At the r²SCAN+rVV10 level, TiTaS4 (space group P2/m) shows a mass per unit volume of 5.10 g/cm3, an energy above the convex hull of competing phases of -6 meV/atom, a cohesion energy of 5.63 eV per atom and a density of states at the Fermi level of 0.37 per eV per atom.
According to HSE, CsAlSeS (space group C2/c) has an atomic volume of 30.8 Å³/atom.
According to r²SCAN, Bi2 F1 Gd1 O4 (space group R-3m, no. 166) has a mass per unit volume of 8.95 g/cm3, an energy above the convex hull of competing phases of 9 meV/atom and a cohesion energy of 4.94 eV per atom.
According to LDA, CsGeF3 (space group R3m) (compare: mixture) has a volume in the local-density approximation of 18.63 Å³/atom and an E_form calculated within the LDA of -2.620 eV per atom.